First-principles data

Au (space group Fm-3m, #225), intrinsic stacking fault (ISF) on (111), ε<sub>∥</sub> = +2% (biaxial, in-plane, tension positive)
functional: RPBE on r2SCAN geometries
remark: not checked against measurements
fault energy: 53.2 mJ/m²

Pb (space group Fm-3m), intrinsic stacking fault on (111)
functional: DFT (r2SCAN)
fault energy: 55.2 mJ/m²
fault energy before relaxation: 56.8 mJ/m²

Pd (space group Fm-3m, #225), coherent twin interface on the (111) plane
functional: LDA on r2SCAN geometries
remark: not checked against measurements
fault energy: 86.9 mJ/m²

InN (space group P6<sub>3</sub>mc, #186), I<sub>2</sub> stacking fault on (0001), p = 10×10²⁰ cm⁻³
functional: LDA on r2SCAN geometries
remark: not checked against measurements
fault energy: 66.8 mJ/m²

GaAs (space group F-43m, #216), (110) APB, with in-plane displacement from the ideal configuration, biaxial strain ε<sub>∥</sub> = +2%
functional: HSE06 on r2SCAN geometries
remark: not checked against measurements
fault energy: 464 mJ/m²

SiC (space group F-43m, #216), coherent twin interface on the (111) plane, rotation-type twin, normal tensile strain ε<sub>⊥</sub> = 3%, enthalpy at the fixed stress of that strain
functional: LDA on r2SCAN geometries
remark: not checked against measurements
fault energy: -24.2 mJ/m²

I2 stacking fault on (0001) in a random wurtzite Al0.75Sc0.25N alloy, segregation-free
functional: DFT (r2SCAN)
remark: this method missed its lab check
fault energy: 412 mJ/m²

Sc (space group P6<sub>3</sub>/mmc, #194), I<sub>2</sub> stacking fault on (0001)
functional: RPBE on r2SCAN geometries
remark: not checked against measurements
fault energy: 165 mJ/m²

Os (space group P6<sub>3</sub>/mmc, #194), I<sub>2</sub> stacking fault on (0001), 3% out-of-plane tensile strain, with work against the resulting constant stress counted in the energy
functional: DFT (r2SCAN)
remark: not checked against measurements
fault energy: 604 mJ/m²

ZnTe (space group F-43m, #216), intrinsic stacking fault (ISF) on (111), p = 2×10²⁰ cm⁻³
functional: PBEsol on r2SCAN geometries
remark: not checked against measurements
fault energy: 21.8 mJ/m²

MgO (space group Fm-3m, #225), cation-centered coherent twin boundary (CTB) on (111)
functional: LDA on r2SCAN geometries
remark: not checked against measurements
fault energy: 1072 mJ/m²

InP (space group F-43m, #216), (110) APB, offset in-plane from the ideal structure, free-hole density n<sub>h</sub> = 10×10²⁰/cm³
functional: DFT (r2SCAN)
remark: not checked against measurements
fault energy: 335 mJ/m²

CdTe (space group F-43m, #216), (110) APB, translated parallel to the fault from the ideal position, 10×10²⁰ conduction electrons per cm³
functional: PBEsol on r2SCAN geometries
remark: not checked against measurements
fault energy: 643 mJ/m²

GaN (space group F-43m, #216), (112) APB, after in-plane rigid-body translation from the ideal structure, average of two inequivalent boundaries
functional: HSE06 on r2SCAN geometries
remark: not checked against measurements; the two boundaries charge each other, so it depends on their spacing
fault energy: 4084 mJ/m²

Cd (space group P6<sub>3</sub>/mmc, #194), coherent twin interface on the (10-12) plane, translated along the interface relative to the ideal geometry
functional: DFT (r2SCAN)
remark: not checked against measurements
fault energy: 83.2 mJ/m²

Hf (space group P6<sub>3</sub>/mmc, #194), embedded four-layer slab with cubic stacking on (0001), two-interface total
functional: RPBE on r2SCAN geometries
remark: not checked against measurements
fault energy: 560 mJ/m²

ZnSe (space group F-43m), coherent twin boundary on (111), a rotation twin, under 3% tensile strain along the plane's normal, counting the work against that constant stress
functional: LDA on r2SCAN geometries
remark: not checked against measurements
fault energy: 7.7 mJ/m²

CdSe (space group P6<sub>3</sub>mc, #186), I1-type BSF on (0001)
functional: LDA on r2SCAN geometries
remark: not checked against measurements
fault energy: -3.1 mJ/m²

AlCo (space group Pm-3m, #221), (110) APB, R = 1/2[1-11], after in-plane sliding away from the ideal structure
functional: RPBE on r2SCAN geometries
remark: the same calculation in r2SCAN missed its lab check
fault energy: 957 mJ/m²

BeO (space group P63mc), I2 stacking fault on (0001)
functional: LDA on r2SCAN geometries
remark: the same calculation in r2SCAN missed its lab check
fault energy: 65.9 mJ/m²

intrinsic (111) stacking fault in a random A1-type Ag<sub>0.917</sub>Mg<sub>0.083</sub> solid solution, segregation-free
functional: PBEsol on r2SCAN geometries
remark: the same calculation in r2SCAN missed its lab check
fault energy: 17.0 mJ/m²

Ru (space group Fm-3m, #225), intrinsic stacking fault (ISF) on (111), 3% out-of-plane tensile strain, with work against the resulting constant stress counted in the energy
functional: LDA on r2SCAN geometries
remark: not checked against measurements
fault energy: -429 mJ/m²

the intrinsic stacking fault on (111) in a random fcc Cu0.917In0.083 alloy, without segregation
functional: DFT (r2SCAN)
remark: this method missed its lab check
fault energy: 7.9 mJ/m²

Cu3Au (space group Pm-3m), coherent twin boundary on (111), under 2% compressive biaxial strain in the plane
functional: DFT (r2SCAN)
remark: not checked against measurements
fault energy: 18.2 mJ/m²

C (space group Fd-3m, #227), coherent twin interface on the (111) plane
functional: LDA on r2SCAN geometries
remark: not checked against measurements
fault energy: 108 mJ/m²

intrinsic (111) stacking fault in a random A1-type Cu<sub>0.917</sub>Ni<sub>0.083</sub> solid solution, segregation-free
functional: RPBE on r2SCAN geometries
remark: the same calculation in r2SCAN missed its lab check
fault energy: 52.7 mJ/m²

Nb (space group Im-3m, #229), coherent twin interface on the (112) plane, translated along the interface relative to the ideal geometry
functional: PBEsol on r2SCAN geometries
remark: not checked against measurements
fault energy: 264 mJ/m²

IrAl (space group Pm-3m), antiphase boundary on (110), with a shift of 1/2[1-11], after sliding sideways from the ideal structure, under 2% tensile biaxial strain in the plane
functional: PBEsol on r2SCAN geometries
remark: the same calculation in r2SCAN missed its lab check
fault energy: 589 mJ/m²

InAs (space group F-43m, #216), intrinsic stacking fault (ISF) on (111)
functional: LDA on r2SCAN geometries
fault energy: 35.5 mJ/m²

Re (space group P6<sub>3</sub>/mmc, #194), I<sub>2</sub> stacking fault on (0001), 3% out-of-plane tensile strain, with work against the resulting constant stress counted in the energy
functional: LDA on r2SCAN geometries
remark: not checked against measurements
fault energy: 203 mJ/m²

Ge (space group Fd-3m, #227), twin lamella with a thickness of 3d (d = interplanar spacing) on (111), two-interface total
functional: PBEsol on r2SCAN geometries
remark: not checked against measurements
fault energy: 63.3 mJ/m²

TaSi<sub>2</sub> (space group P6<sub>2</sub>22, #180), stacking fault with (0001) as the fault plane, R = 1/6[2-1-10]
functional: DFT (r2SCAN)
remark: this method missed its lab check
fault energy: 368 mJ/m²